Relaxed structures from a DFT study of interstitial He at the Si core of the basal 30° Shockley partial in SiC (P63mc)

They can include metastable forms and reference structures, such as a clean host or a free molecule. Learned potentials proposed many of the starting structures, and made any amorphous part.

The defect in the dipole's cell (C448HeSi448), relaxed in r2SCAN:
897
Lattice="19.1785 -20.1684 -0.681 18.2296 20.1684 0.7312 0 0 12.3107" pbc="T T T"
Si 11.869 0.265 0.047
Si 20.816 -2.2 0.135
C 15.396 -0.33 0.088
C 17.269 -17.957 0.19
Si 20.835 -17.333 0.194
C 20.887 -15.443 0.248
C 20.896 -5.354 0.244
Si 19.104 -4.729 0.23
C 19.051 -2.834 0.16
C 24.411 -2.811 0.184
Si 15.491 -2.219 0.194
Si 26.173 -2.171 0.203
C 15.552 -15.433 0.283
Si 19.113 -14.809 0.259
C 19.141 -12.914 0.29
C 24.501 -12.928 0.314
Si 15.585 -12.287 0.324
Si 20.925 -12.291 0.291
C 15.593 -10.402 0.325
C 20.932 -10.399 0.303
Si 17.369 -9.771 0.302
Si 22.713 -9.765 0.325
C 17.362 -7.879 0.285
C 22.705 -7.864 0.319
Si 15.582 -7.26 0.299
Si 20.918 -7.245 0.285
C 15.562 -5.375 0.272
Si 13.782 -4.755 0.312
Si 24.467 -4.708 0.282
C 13.742 -2.862 0.276
Si 10.249 -2.318 0.337
C 13.806 -12.901 0.363
C 10.257 -10.388 0.427
C 26.287 -10.406 0.386
Si 12.037 -9.772 0.375
C 12.033 -7.89 0.356
Si 10.253 -7.284 0.417
Si 26.282 -7.218 0.394
C 10.249 -5.412 0.422
C 26.276 -5.309 0.364
Si 28.071 -9.771 0.453
C 28.066 -7.859 0.48
Si 8.479 -4.784 0.496
Si 29.889 -4.697 0.547
C 8.486 -2.906 0.535
C 31.669 -5.35 0.599
C 29.927 -2.795 0.608
Si 8.667 0.247 0.592
C 3.219 -2.845 0.666
Si 4.997 -2.222 0.65
Si 31.748 -2.189 0.693
C 5.073 -0.328 0.748
He 28 -1.195 0.76
C 31.878 -0.295 0.833
Si 3.325 0.312 0.777
Si 35.421 0.321 0.836
Si 30.137 0.347 0.897
C 3.425 2.202 0.873
Si 7.05 2.786 0.938
C 8.848 2.114 0.989
C 30.199 2.246 1.02
Si 33.739 2.846 0.959
C 7.09 4.684 0.996
Si 5.303 5.337 0.964
Si 7.112 7.858 1.041
Si 28.481 2.984 1.137
Si 10.698 5.295 1.123
Si 32.018 5.377 1.067
C 10.69 7.21 1.125
C 28.492 4.837 1.16
Si 26.709 5.426 1.239
C 26.708 7.302 1.231
Si 12.473 7.851 1.207
Si 28.488 7.908 1.171
C 12.465 9.752 1.217
Si 24.926 10.401 1.227
C 24.928 12.282 1.223
C 25.002 2.255 1.312
C 12.498 4.683 1.259
C 23.182 4.754 1.321
Si 16.078 5.349 1.328
Si 21.404 5.373 1.342
C 16.053 7.245 1.284
C 21.384 7.265 1.309
Si 17.828 7.876 1.305
Si 23.153 7.899 1.284
C 17.818 9.765 1.293
C 23.149 9.778 1.266
Si 14.248 10.389 1.262
Si 19.596 10.399 1.292
C 14.252 12.29 1.283
C 19.603 12.292 1.3
Si 12.471 12.923 1.25
Si 17.827 12.915 1.308
Si 23.158 12.909 1.27
C 17.852 14.805 1.34
C 23.173 14.792 1.301
Si 16.08 15.438 1.339
Si 21.409 15.431 1.337
Si 25.08 0.352 1.433
C 14.341 2.189 1.423
C 19.707 2.215 1.428
Si 12.525 2.785 1.355
Si 17.919 2.837 1.427
Si 23.225 2.865 1.37
C 17.866 4.726 1.359
C 16.131 17.334 1.4
Si 17.922 17.964 1.417
C 23.346 -0.299 1.526
Si 19.808 0.32 1.536
C 18.002 19.859 1.495
C 18.06 -0.322 1.575
Si 14.453 0.298 1.601
C 19.931 -17.959 1.719
Si 18.167 -17.329 1.737
C 16.393 -2.846 1.733
C 21.726 -2.824 1.698
Si 18.15 -2.21 1.687
Si 23.496 -2.184 1.695
C 12.663 -0.352 1.695
C 18.215 -15.439 1.792
Si 16.447 -14.804 1.822
Si 21.792 -14.816 1.797
C 21.818 -12.917 1.828
Si 18.252 -12.29 1.834
C 18.26 -10.401 1.84
Si 20.038 -9.768 1.839
C 14.695 -7.879 1.847
C 20.03 -7.872 1.826
Si 18.248 -7.253 1.817
C 18.225 -5.365 1.781
C 23.579 -5.34 1.824
Si 16.441 -4.739 1.793
Si 21.78 -4.72 1.778
Si 12.828 -2.234 1.808
C 16.471 -12.912 1.853
Si 12.925 -12.272 1.912
Si 23.606 -12.296 1.851
C 12.928 -10.395 1.906
C 23.609 -10.399 1.87
Si 14.703 -9.77 1.866
Si 25.393 -9.764 1.916
C 25.386 -7.854 1.924
Si 12.913 -7.265 1.883
Si 23.596 -7.235 1.864
C 12.894 -5.378 1.867
Si 11.114 -4.757 1.944
Si 27.178 -4.686 1.927
C 27.178 -2.799 1.861
Si 9.364 -9.773 1.974
C 9.362 -7.897 1.962
Si 7.589 -7.275 2.022
Si 28.966 -7.23 2.038
C 7.597 -5.4 2.045
C 11.067 -2.831 1.951
C 28.975 -5.327 2.058
Si 5.838 -4.75 2.105
Si 7.665 -2.259 2.117
Si 32.58 -4.724 2.161
C 5.875 -2.856 2.163
C 32.631 -2.826 2.229
Si 2.347 -2.209 2.216
Si 29.06 -2.203 2.193
C 7.826 -0.367 2.195
Si 34.431 -2.201 2.266
C 2.419 -0.314 2.293
Si 0.667 0.319 2.315
Si 6.025 0.287 2.277
Si 27.639 0.576 2.345
C 34.52 -0.306 2.364
Si 32.76 0.329 2.398
C 6.125 2.174 2.445
Si 4.344 2.819 2.429
C 29.265 -0.309 2.451
C 32.844 2.22 2.492
C 4.394 4.712 2.487
Si 9.781 2.726 2.62
Si 31.091 2.863 2.562
C 9.791 4.644 2.626
C 31.125 4.753 2.612
Si 8.001 5.308 2.559
C 8.008 7.22 2.585
C 27.622 2.386 2.704
Si 29.371 5.423 2.692
C 29.377 7.3 2.702
Si 9.793 7.847 2.654
C 9.787 9.752 2.681
Si 11.57 10.389 2.747
Si 25.851 2.924 2.823
C 25.827 4.796 2.797
Si 13.396 5.328 2.8
Si 24.054 5.399 2.844
C 13.376 7.23 2.761
C 24.043 7.284 2.82
Si 15.154 7.865 2.811
Si 20.494 7.884 2.846
Si 25.817 7.906 2.777
C 15.144 9.758 2.807
C 20.486 9.77 2.83
C 25.815 9.779 2.758
Si 16.925 10.394 2.829
Si 22.262 10.403 2.809
C 11.57 12.296 2.774
C 16.932 12.291 2.843
C 22.267 12.291 2.811
Si 15.152 12.914 2.831
Si 20.495 12.915 2.839
C 11.607 2.135 2.897
C 22.358 2.229 2.929
C 15.192 4.713 2.868
C 20.528 4.736 2.893
Si 18.746 5.36 2.89
C 18.721 7.255 2.85
C 15.177 14.807 2.863
C 20.516 14.801 2.87
Si 18.749 15.435 2.888
C 18.795 17.329 2.945
C 26.064 -0.252 2.982
Si 22.448 0.334 3.046
C 17.038 2.206 2.976
Si 15.24 2.823 2.95
Si 20.578 2.847 2.952
C 15.404 -0.334 3.132
C 20.701 -0.312 3.094
Si 17.151 0.31 3.089
C 19.049 -2.834 3.241
Si 20.813 -2.2 3.216
C 17.27 -17.956 3.266
Si 20.836 -17.333 3.27
C 20.888 -15.443 3.325
Si 19.114 -14.809 3.336
C 15.563 -5.375 3.347
C 20.894 -5.355 3.324
Si 19.104 -4.729 3.31
C 13.743 -2.866 3.333
C 24.441 -2.792 3.269
Si 15.492 -2.222 3.259
Si 26.233 -2.134 3.291
Si 11.792 0.255 3.296
C 15.553 -15.433 3.36
C 13.807 -12.901 3.44
C 19.141 -12.914 3.367
C 24.499 -12.926 3.392
Si 15.586 -12.287 3.4
Si 20.925 -12.291 3.368
C 15.593 -10.402 3.399
C 20.931 -10.4 3.38
Si 17.369 -9.771 3.379
Si 22.713 -9.766 3.403
C 12.033 -7.891 3.433
C 17.362 -7.879 3.361
C 22.704 -7.866 3.398
Si 15.583 -7.26 3.376
Si 20.917 -7.246 3.364
Si 13.783 -4.757 3.384
Si 24.476 -4.697 3.362
C 10.256 -10.387 3.505
C 26.287 -10.407 3.464
Si 12.037 -9.772 3.451
Si 28.071 -9.773 3.531
Si 10.252 -7.285 3.485
Si 26.281 -7.225 3.478
C 10.248 -5.415 3.492
C 26.274 -5.324 3.452
C 28.066 -7.862 3.558
Si 8.476 -4.79 3.585
Si 29.896 -4.715 3.636
C 8.474 -2.917 3.646
Si 10.229 -2.316 3.598
C 31.675 -5.357 3.678
C 3.22 -2.844 3.737
C 29.951 -2.821 3.718
Si 4.999 -2.221 3.719
Si 31.755 -2.19 3.78
C 5.082 -0.327 3.792
Si 3.329 0.311 3.834
Si 8.594 0.262 3.841
C 31.858 -0.294 3.93
Si 35.423 0.321 3.913
C 3.428 2.201 3.947
Si 30.097 0.35 3.996
Si 7.036 2.802 4.023
Si 33.74 2.847 4.035
Si 5.299 5.342 4.043
C 8.812 2.138 4.086
C 30.205 2.241 4.104
C 7.082 4.694 4.075
Si 32.019 5.377 4.144
Si 7.111 7.857 4.119
C 10.218 -0.506 4.16
Si 28.477 2.934 4.229
C 28.488 4.808 4.244
Si 10.7 5.296 4.197
C 10.691 7.21 4.201
Si 28.488 7.91 4.249
C 12.504 4.687 4.33
Si 26.713 5.418 4.318
C 26.71 7.297 4.309
Si 12.473 7.851 4.284
C 12.465 9.751 4.295
C 23.149 9.777 4.343
Si 14.249 10.388 4.34
Si 24.926 10.401 4.304
C 24.929 12.283 4.299
Si 12.474 12.918 4.328
Si 23.158 12.909 4.345
C 25 2.26 4.387
Si 12.538 2.795 4.426
Si 23.225 2.865 4.445
C 17.865 4.724 4.437
C 23.183 4.754 4.398
Si 16.076 5.348 4.406
Si 21.405 5.373 4.419
C 16.052 7.244 4.362
C 21.384 7.265 4.387
Si 17.828 7.875 4.382
Si 23.154 7.898 4.361
C 17.818 9.764 4.37
Si 19.596 10.399 4.37
C 14.254 12.288 4.361
C 19.603 12.292 4.378
Si 17.827 12.914 4.387
C 17.853 14.804 4.418
C 23.174 14.792 4.374
Si 16.081 15.437 4.417
Si 21.41 15.431 4.412
Si 25.117 0.366 4.492
C 14.358 2.191 4.495
C 19.705 2.215 4.507
Si 17.916 2.835 4.506
C 16.133 17.333 4.477
Si 17.922 17.963 4.494
C 23.365 -0.29 4.587
Si 19.798 0.32 4.615
C 18.003 19.859 4.573
C 18.042 -0.32 4.656
Si 14.537 0.297 4.663
C 19.934 -17.96 4.796
Si 18.168 -17.329 4.814
C 16.383 -2.842 4.812
C 21.731 -2.821 4.773
Si 18.143 -2.209 4.766
Si 23.503 -2.176 4.766
C 12.848 -0.366 4.751
C 18.216 -15.439 4.869
Si 16.447 -14.804 4.899
Si 21.789 -14.812 4.875
C 16.471 -12.911 4.931
C 21.817 -12.915 4.906
Si 18.252 -12.289 4.911
Si 23.605 -12.296 4.929
C 18.259 -10.401 4.917
C 23.608 -10.4 4.949
Si 14.708 -9.775 4.944
Si 20.038 -9.769 4.917
C 14.706 -7.892 4.924
C 20.029 -7.872 4.904
Si 18.246 -7.252 4.895
Si 23.596 -7.234 4.941
C 12.928 -5.418 4.944
C 18.221 -5.364 4.86
C 23.579 -5.338 4.899
Si 16.436 -4.737 4.872
Si 21.782 -4.718 4.855
C 27.198 -2.738 4.909
Si 12.874 -2.261 4.881
Si 12.925 -12.271 4.989
C 12.929 -10.394 4.983
Si 25.392 -9.766 4.995
C 9.364 -7.889 5.04
C 25.385 -7.857 5.005
Si 12.93 -7.285 4.961
Si 11.154 -4.837 5.018
Si 27.186 -4.667 4.989
C 11.167 -3.008 5.02
Si 9.365 -9.769 5.052
Si 7.588 -7.277 5.101
Si 28.964 -7.232 5.116
C 7.589 -5.404 5.125
C 28.972 -5.33 5.137
Si 5.828 -4.756 5.183
Si 32.585 -4.726 5.239
C 5.843 -2.87 5.243
Si 7.602 -2.251 5.199
Si 29.023 -2.152 5.232
C 32.642 -2.83 5.306
Si 2.354 -2.209 5.293
Si 34.436 -2.201 5.344
C 7.614 -0.358 5.295
C 2.438 -0.314 5.369
C 34.528 -0.306 5.438
Si 0.675 0.317 5.392
Si 5.928 0.303 5.368
C 29.162 -0.264 5.51
Si 32.774 0.331 5.466
C 6.101 2.188 5.525
Si 4.333 2.831 5.51
C 32.85 2.222 5.569
Si 31.098 2.865 5.634
C 4.388 4.72 5.565
Si 8.003 5.309 5.636
Si 9.8 2.739 5.687
C 9.797 4.652 5.703
C 31.128 4.754 5.688
C 8.008 7.22 5.663
Si 9.793 7.846 5.731
C 27.592 2.373 5.775
Si 29.374 5.425 5.761
C 13.374 7.227 5.84
C 29.379 7.301 5.776
C 9.787 9.752 5.759
C 25.816 9.781 5.835
Si 11.57 10.389 5.825
C 10.244 -0.515 5.9
Si 25.838 2.928 5.897
C 15.19 4.712 5.949
C 25.822 4.798 5.876
Si 13.394 5.325 5.881
Si 24.052 5.401 5.922
C 18.722 7.255 5.928
C 24.042 7.285 5.898
Si 15.154 7.864 5.889
Si 20.494 7.884 5.924
Si 25.818 7.906 5.853
C 15.144 9.757 5.885
C 20.486 9.77 5.907
Si 16.925 10.393 5.907
Si 22.262 10.403 5.887
C 11.57 12.297 5.852
C 16.932 12.29 5.92
C 22.268 12.292 5.889
Si 15.153 12.913 5.909
Si 20.496 12.915 5.917
C 15.18 14.805 5.941
C 20.518 14.802 5.948
C 25.949 -0.287 6.045
C 11.638 2.154 5.956
C 22.361 2.229 6.006
Si 15.236 2.822 6.031
Si 20.579 2.847 6.029
C 20.529 4.735 5.97
Si 18.747 5.36 5.967
Si 18.75 15.436 5.966
C 18.798 17.331 6.023
Si 22.459 0.335 6.114
Si 27.591 0.553 6.139
C 17.036 2.206 6.058
C 15.396 -0.33 6.243
C 20.709 -0.311 6.166
Si 11.869 0.265 6.202
Si 17.146 0.311 6.187
C 17.271 -17.956 6.344
Si 20.835 -17.333 6.35
C 19.051 -2.834 6.316
C 24.431 -2.802 6.344
Si 15.491 -2.219 6.349
Si 20.816 -2.2 6.291
C 15.554 -15.432 6.437
C 20.887 -15.443 6.404
Si 19.113 -14.809 6.414
C 19.141 -12.913 6.445
Si 20.925 -12.291 6.447
C 17.362 -7.879 6.44
Si 20.917 -7.245 6.441
C 15.562 -5.375 6.428
C 20.895 -5.354 6.4
Si 19.104 -4.729 6.386
Si 24.472 -4.699 6.438
C 13.742 -2.862 6.432
Si 26.209 -2.139 6.359
C 13.807 -12.899 6.517
C 24.501 -12.929 6.47
Si 15.586 -12.286 6.479
C 15.593 -10.402 6.48
C 20.931 -10.399 6.459
C 26.288 -10.408 6.542
Si 12.037 -9.772 6.53
Si 17.369 -9.771 6.457
Si 22.713 -9.765 6.48
C 12.033 -7.89 6.511
C 22.704 -7.863 6.476
Si 15.582 -7.26 6.454
C 26.279 -5.303 6.522
Si 13.782 -4.755 6.467
Si 10.249 -2.318 6.493
C 10.257 -10.388 6.581
Si 28.07 -9.772 6.608
C 28.065 -7.86 6.636
Si 10.253 -7.284 6.572
Si 26.283 -7.216 6.552
C 10.249 -5.412 6.577
Si 8.479 -4.784 6.651
Si 29.895 -4.702 6.703
C 8.486 -2.906 6.691
Si 8.667 0.247 6.747
C 31.673 -5.352 6.754
C 3.219 -2.845 6.821
C 29.942 -2.804 6.763
Si 4.997 -2.222 6.806
Si 31.756 -2.192 6.846
C 5.073 -0.328 6.904
Si 3.325 0.312 6.932
C 31.883 -0.296 6.988
Si 35.423 0.322 6.99
C 3.425 2.202 7.028
Si 30.145 0.346 7.057
C 8.848 2.114 7.145
Si 7.05 2.786 7.093
Si 33.742 2.848 7.112
Si 5.303 5.337 7.12
C 30.205 2.246 7.174
C 7.09 4.684 7.152
Si 32.02 5.38 7.22
Si 7.112 7.857 7.197
Si 28.482 2.974 7.292
C 28.492 4.83 7.315
Si 10.698 5.295 7.278
C 10.69 7.21 7.28
Si 28.488 7.908 7.326
C 12.498 4.683 7.414
Si 26.711 5.422 7.394
C 16.053 7.245 7.44
C 26.709 7.299 7.386
Si 12.473 7.851 7.362
Si 23.154 7.897 7.439
C 12.465 9.752 7.373
C 17.818 9.765 7.448
C 23.149 9.777 7.421
Si 14.249 10.388 7.418
Si 19.597 10.399 7.448
Si 24.926 10.4 7.382
C 14.253 12.29 7.438
C 24.928 12.281 7.378
Si 12.472 12.921 7.405
Si 23.158 12.909 7.425
C 24.999 2.252 7.469
Si 12.525 2.785 7.51
Si 23.224 2.865 7.526
C 17.866 4.726 7.514
C 23.183 4.753 7.477
Si 16.078 5.349 7.483
Si 21.405 5.372 7.498
C 21.384 7.265 7.465
Si 17.828 7.876 7.46
C 19.603 12.292 7.455
Si 17.828 12.914 7.464
C 17.853 14.804 7.495
C 23.173 14.792 7.456
Si 16.082 15.438 7.495
Si 21.409 15.431 7.492
Si 25.075 0.352 7.592
C 14.341 2.189 7.578
C 19.707 2.216 7.583
Si 17.919 2.837 7.582
C 16.134 17.333 7.556
Si 17.923 17.964 7.572
C 18.004 19.859 7.649
C 18.06 -0.322 7.731
C 23.344 -0.298 7.683
Si 19.808 0.32 7.69
Si 18.149 -2.21 7.842
Si 23.501 -2.182 7.847
C 12.663 -0.351 7.85
Si 14.453 0.298 7.756
C 19.931 -17.959 7.875
Si 18.167 -17.328 7.893
C 18.215 -15.439 7.947
C 18.224 -5.365 7.937
Si 16.441 -4.739 7.948
Si 21.781 -4.719 7.933
C 16.393 -2.846 7.888
C 21.729 -2.823 7.852
Si 16.447 -14.804 7.977
Si 21.792 -14.816 7.952
C 16.471 -12.912 8.009
C 21.818 -12.917 7.983
Si 18.252 -12.29 7.989
Si 23.606 -12.295 8.006
C 18.26 -10.401 7.995
C 23.609 -10.398 8.025
Si 14.703 -9.769 8.022
Si 20.038 -9.768 7.994
C 14.695 -7.879 8.002
C 20.029 -7.873 7.981
Si 12.913 -7.265 8.038
Si 18.247 -7.253 7.973
Si 23.596 -7.232 8.019
C 12.894 -5.378 8.023
C 23.581 -5.336 7.979
C 27.208 -2.721 7.979
Si 12.828 -2.234 7.963
Si 12.925 -12.271 8.067
C 12.928 -10.394 8.061
Si 9.364 -9.772 8.129
Si 25.393 -9.763 8.071
C 9.362 -7.897 8.117
C 25.387 -7.85 8.08
Si 11.113 -4.757 8.099
Si 27.191 -4.656 8.065
C 11.067 -2.831 8.106
Si 7.589 -7.275 8.177
Si 28.965 -7.227 8.192
C 7.597 -5.4 8.2
C 28.975 -5.321 8.21
Si 5.838 -4.75 8.261
Si 32.582 -4.723 8.316
C 5.875 -2.856 8.319
Si 7.664 -2.259 8.273
Si 29.055 -2.157 8.298
C 32.635 -2.825 8.383
Si 2.347 -2.209 8.371
Si 34.434 -2.2 8.421
C 7.826 -0.367 8.351
C 2.419 -0.314 8.448
Si 6.025 0.287 8.432
C 34.525 -0.305 8.517
Si 0.667 0.319 8.471
Si 27.639 0.551 8.501
C 29.281 -0.289 8.6
Si 32.768 0.332 8.551
C 6.125 2.174 8.6
C 32.848 2.223 8.645
Si 4.343 2.819 8.585
C 4.394 4.712 8.643
Si 31.098 2.873 8.711
Si 8.001 5.308 8.715
C 8.008 7.219 8.741
Si 9.781 2.726 8.775
C 9.792 4.644 8.781
C 31.129 4.759 8.763
Si 29.373 5.427 8.843
Si 9.793 7.847 8.809
C 9.787 9.753 8.837
C 27.622 2.372 8.855
C 13.376 7.23 8.916
C 29.378 7.302 8.855
Si 25.818 7.906 8.931
C 25.815 9.779 8.913
Si 11.569 10.391 8.902
C 11.569 12.299 8.929
Si 25.852 2.919 8.978
C 15.192 4.713 9.023
C 20.527 4.736 9.049
C 25.828 4.793 8.952
Si 13.396 5.328 8.955
Si 18.746 5.36 9.045
Si 24.054 5.398 8.999
C 18.721 7.255 9.006
C 24.043 7.283 8.976
Si 15.155 7.865 8.967
Si 20.493 7.884 9.001
C 15.144 9.758 8.963
C 20.486 9.77 8.985
Si 16.925 10.394 8.985
Si 22.262 10.403 8.964
C 16.932 12.291 8.998
C 22.267 12.291 8.966
Si 15.153 12.914 8.987
Si 20.495 12.915 8.995
C 15.178 14.807 9.018
C 20.516 14.801 9.026
Si 18.749 15.436 9.044
C 26.057 -0.246 9.147
C 11.607 2.135 9.052
C 17.038 2.206 9.131
C 22.356 2.23 9.085
Si 15.24 2.824 9.106
Si 20.577 2.847 9.108
C 18.795 17.33 9.101
C 20.7 -0.312 9.249
Si 17.151 0.31 9.245
Si 22.447 0.335 9.202
C 15.404 -0.334 9.287
C 17.27 -17.956 9.422
Si 20.836 -17.333 9.426
C 19.049 -2.834 9.395
C 24.448 -2.788 9.42
Si 15.492 -2.222 9.414
Si 20.812 -2.2 9.369
Si 26.237 -2.116 9.443
C 15.553 -15.432 9.515
C 20.888 -15.443 9.481
Si 19.113 -14.809 9.491
C 19.141 -12.914 9.523
C 24.499 -12.925 9.547
Si 20.925 -12.291 9.524
C 20.931 -10.399 9.536
Si 17.369 -9.771 9.534
C 17.362 -7.879 9.517
Si 15.583 -7.26 9.532
Si 20.917 -7.246 9.519
C 15.563 -5.375 9.502
C 20.894 -5.355 9.478
Si 13.783 -4.757 9.54
Si 19.103 -4.729 9.464
Si 24.479 -4.692 9.514
C 13.743 -2.866 9.488
Si 11.792 0.255 9.451
C 13.807 -12.9 9.595
Si 15.586 -12.286 9.555
C 15.593 -10.402 9.555
C 26.288 -10.406 9.619
Si 12.037 -9.772 9.606
Si 22.713 -9.766 9.557
C 12.033 -7.891 9.589
C 22.704 -7.865 9.552
Si 10.253 -7.285 9.641
Si 26.285 -7.213 9.628
C 10.248 -5.415 9.647
C 26.283 -5.3 9.597
C 10.257 -10.386 9.66
Si 28.07 -9.77 9.685
C 28.066 -7.857 9.712
Si 8.476 -4.79 9.74
C 31.672 -5.352 9.832
Si 29.894 -4.703 9.782
C 8.474 -2.917 9.802
C 29.943 -2.807 9.841
Si 10.229 -2.316 9.753
C 3.22 -2.844 9.893
Si 4.999 -2.222 9.875
Si 31.753 -2.183 9.927
C 5.082 -0.327 9.947
Si 3.329 0.311 9.989
Si 8.594 0.262 9.996
C 31.869 -0.288 10.079
Si 35.424 0.322 10.069
Si 30.119 0.375 10.139
C 3.427 2.201 10.103
C 8.812 2.138 10.241
Si 7.036 2.802 10.178
Si 33.74 2.848 10.19
C 7.082 4.694 10.231
Si 5.3 5.342 10.198
C 10.218 -0.506 10.315
C 30.212 2.26 10.25
Si 32.02 5.379 10.298
Si 7.111 7.858 10.274
Si 28.481 2.946 10.369
C 28.489 4.817 10.392
Si 10.7 5.296 10.352
C 10.691 7.21 10.356
Si 12.473 7.851 10.439
Si 28.488 7.91 10.404
C 24.998 2.263 10.543
C 12.504 4.687 10.486
Si 26.713 5.421 10.471
C 16.052 7.244 10.518
C 21.384 7.265 10.542
C 26.71 7.3 10.463
Si 17.828 7.875 10.538
Si 23.153 7.898 10.516
C 12.465 9.752 10.45
C 17.818 9.765 10.526
C 23.149 9.778 10.498
Si 14.249 10.389 10.495
Si 19.596 10.399 10.526
Si 24.926 10.401 10.459
C 14.253 12.29 10.516
C 19.603 12.292 10.533
C 24.929 12.283 10.455
Si 12.472 12.921 10.483
Si 17.827 12.915 10.542
Si 23.158 12.909 10.5
C 23.174 14.792 10.529
Si 12.538 2.795 10.581
Si 23.224 2.866 10.601
C 17.865 4.725 10.592
C 23.182 4.755 10.554
Si 16.076 5.348 10.562
Si 21.404 5.374 10.575
C 17.852 14.804 10.573
Si 16.081 15.438 10.573
Si 21.41 15.431 10.568
C 16.132 17.334 10.633
C 23.364 -0.29 10.743
Si 25.115 0.368 10.658
C 14.358 2.191 10.65
C 19.704 2.215 10.662
Si 17.916 2.835 10.661
Si 17.922 17.964 10.65
C 18.003 19.859 10.729
C 18.042 -0.32 10.811
Si 14.537 0.297 10.818
Si 19.798 0.32 10.77
C 21.729 -2.821 10.925
Si 18.143 -2.209 10.92
Si 23.498 -2.176 10.915
C 12.848 -0.366 10.907
C 19.933 -17.96 10.952
Si 18.167 -17.33 10.971
C 18.216 -15.44 11.025
Si 21.789 -14.812 11.031
C 18.222 -5.364 11.015
Si 16.436 -4.737 11.027
Si 21.782 -4.718 11.008
C 16.383 -2.842 10.967
Si 12.874 -2.261 11.037
Si 16.446 -14.805 11.055
C 16.47 -12.911 11.087
C 21.817 -12.915 11.061
Si 12.925 -12.271 11.145
Si 18.252 -12.29 11.067
Si 23.606 -12.296 11.085
C 12.929 -10.394 11.139
C 18.259 -10.401 11.073
C 23.609 -10.399 11.103
Si 14.708 -9.775 11.099
Si 20.038 -9.769 11.072
Si 25.393 -9.763 11.148
C 14.706 -7.892 11.08
C 20.029 -7.872 11.059
Si 12.93 -7.285 11.116
Si 18.246 -7.252 11.05
Si 23.596 -7.234 11.094
C 12.928 -5.418 11.1
C 23.58 -5.339 11.05
Si 27.19 -4.66 11.146
C 27.201 -2.728 11.065
Si 9.366 -9.768 11.208
C 9.365 -7.889 11.196
C 25.387 -7.852 11.155
Si 11.154 -4.837 11.173
C 11.167 -3.008 11.176
Si 7.588 -7.277 11.256
Si 28.964 -7.227 11.27
C 7.59 -5.404 11.281
C 28.973 -5.323 11.288
Si 5.828 -4.756 11.339
Si 32.581 -4.723 11.394
C 5.843 -2.87 11.398
Si 7.602 -2.251 11.354
Si 2.354 -2.209 11.449
Si 29.04 -2.136 11.35
C 32.633 -2.826 11.46
Si 34.432 -2.2 11.499
C 7.614 -0.358 11.451
C 2.438 -0.314 11.525
Si 0.675 0.317 11.548
Si 5.928 0.303 11.524
C 34.528 -0.305 11.594
C 29.181 -0.225 11.622
Si 32.775 0.332 11.623
C 6.101 2.188 11.68
C 32.849 2.223 11.725
Si 4.333 2.831 11.665
C 4.388 4.72 11.721
Si 9.8 2.739 11.843
Si 31.097 2.869 11.789
C 31.128 4.756 11.844
Si 8.003 5.309 11.792
C 8.008 7.22 11.819
C 27.59 2.414 11.916
C 9.797 4.652 11.858
Si 29.373 5.428 11.915
C 29.378 7.302 11.931
Si 9.793 7.847 11.886
C 9.787 9.753 11.914
Si 25.831 2.943 12.049
C 25.819 4.809 12.031
Si 13.394 5.325 12.036
C 13.374 7.228 11.995
Si 15.154 7.864 12.045
Si 25.817 7.907 12.008
C 15.143 9.758 12.04
C 25.816 9.782 11.991
Si 11.569 10.391 11.98
Si 22.262 10.403 12.042
C 11.569 12.299 12.007
C 22.268 12.292 12.044
C 10.244 -0.515 12.055
C 11.638 2.154 12.111
C 15.19 4.712 12.104
C 20.529 4.736 12.126
Si 18.747 5.36 12.123
Si 24.049 5.406 12.077
C 18.722 7.255 12.083
C 24.041 7.288 12.053
Si 20.494 7.885 12.079
C 20.486 9.771 12.063
Si 16.925 10.393 12.062
C 16.931 12.29 12.076
Si 15.152 12.915 12.064
Si 20.495 12.915 12.072
C 15.177 14.807 12.096
C 20.518 14.802 12.103
Si 18.75 15.436 12.121
C 25.96 -0.288 12.203
C 17.036 2.206 12.213
C 22.361 2.229 12.162
Si 15.236 2.822 12.186
Si 20.579 2.847 12.185
C 18.798 17.331 12.179
C 20.708 -0.312 12.322
Si 17.146 0.311 12.342
Si 22.458 0.334 12.27
Si 27.594 0.615 12.256
